Crystal	Symmetry	Method	L* value	a* (CIELAB colour)	Color parameter b*	Chroma in the CIE L*a*b* colour space
Nb2NiSe4S2	C2/m	r²SCAN+rVV10	67	-3	5	6
Sc4RhPdGa2	R-3m	r2SCAN	64	2	-4	5